According to PBE0-D3(BJ)//ωB97X-D3(BJ), the gas-phase ligand exchange Rh(acac)(cod) + BCl3 → Rh(cod)Cl + BCl2OC(CH3)(CHC(CH3)(O)) (acac: acetylacetonate, cod: 1,5-cyclooctadiene) (remark: not checked against measurements) has a reaction enthalpy at 298 K of -50.4 kJ/mol. According to r²SCAN on HSE06 geometries, Re_Zn in zinc(II) oxide (charge +3, spin 1, about C3v symmetry, nucleus: O with 4 Zn at 1.93 to 1.99 Å, 3.99 Å from the atom with the most spin, mean of 6 alike) (remark: in a test radical the isotropic part was over 25% off the all-electron value) has an isotropic ¹⁷O hyperfine coupling a of -1.73 MHz and an axial ¹⁷O hyperfine coupling b (A∥ = a + 2b) of -0.33 MHz. According to r2SCAN, an O atom (neighbours Ga at 1.86 Å (which has 5 O), Zn at 2.05 Å (4 O), In at 2.14 Å (5 O), In at 2.30 Å (6 O); 2.92 Å from the defect) at an O vacancy holding two H (charge 0; as two H on metals; the missing O was bonded to 2 In and 2 Ga; nearest metals Ga at 1.6 Å, Ga at 1.9 Å, In at 2.9 Å, In at 3.4 Å and In at 3.5 Å) in a-InGaZnO (In:Ga:Zn = 3:2:1) (remark: not checked against measurements; a learned potential made the glass; includes a lasting rearrangement of the glass; with the core hole its sign may differ) has an initial-state O 1s binding-energy shift (relative to its element's mean in the defect-free film) of 0.99 eV and an initial-state O 1s binding-energy shift (relative to the same atom without the defect) of 0.99 eV. At the HSE06 on r²SCAN geometries level, an O atom (bonded to 1 In and 2 Ga at 1.87 to 2.18 Å) in amorphous In-Ga oxide (In:Ga = 2:1) (defect-free, quenched sample 6) (remark: such values missed their lab check; a learned potential made the glass) shows a quadrupole coupling C_Q of ¹⁷O of 6.15 MHz. According to HSE06 ΔSCF on r²SCAN+rVV10 geometries, a C atom (in C12H33HfN4; bonded to 3 H and C; C-C 1.53 Å; one of 3 alike) of reacted Hf(NEtMe)4 (turned into C12H33HfN4 (with H from the slab, on O)) on α-quartz SiO2(0001) with a geminal silanol density of 9.7 nm⁻² (at a coverage of 0.70/nm²) (remark: not checked against measurements; other products may be lower) has a core-level C 1s binding-energy shift (relative to C bonded to 3 H and C in gaseous Hf(NEtMe)4) of -0.09 eV. At the PBEsol + transition-state theory with r²SCAN vibrations level, Re_i in Al6Re (Cmcm, no. 63) (remark: the same calculation in r2SCAN missed its lab check on diffusion in compounds; a lower path may exist) shows a log10 of the defect's own diffusion coefficient in cm²/s at 300 °C (along c) of -17.1. According to r²SCAN on HSE06 geometries, the (V_Ga + Sc_Ga) complex in gallium(III) nitride (charge -2, spin 1/2, about C1 symmetry, nucleus: Sc with 4 N at 1.94 to 2.17 Å, part of the defect, 4.59 Å from the atom with the most spin) (remark: not checked against measurements; the sign means little, as η is near 1) has a quadrupole coupling eQVzz/h of ⁴⁵Sc of 25.3 MHz. At the r²SCAN on HSE06 geometries level, the (W_Hf + Ba_Hf) complex in baddeleyite-type hafnia (charge -1, spin 1/2, about C1 symmetry, nucleus: O with 1 W at 2.11 Å and 3 Hf at 2.17 to 2.36 Å, 2.11 Å from the atom with the most spin) (remark: in a test radical the isotropic part was over 25% off the all-electron value) shows an isotropic ¹⁷O hyperfine coupling a of -6.89 MHz and an axial ¹⁷O hyperfine coupling b (A∥ = a + 2b) of -6.86 MHz.